* amorphous SiO2 with 4.1 OH per nm², triisobutylaluminium adsorbed on a full inhibitor layer of (dimethylamino)trimethylsilane (bound by SiMe3(NMe2) + H* → SiC3H9* + C2H7N; 2.8 per nm²), 1.45 nm² cell: transition-state theory on optB88-vdW//r²SCAN+rVV10 (remark: not checked against measurements; one patch of a glass that a learned potential made; the slab has a lower form; with estimated vibrations) log10(k_des/s⁻¹) for molecular desorption at 150 °C 8.8, log10(k_des/s⁻¹) for molecular desorption at 250 °C 10.8, log10(k_des/s⁻¹) for molecular desorption at 350 °C 12.2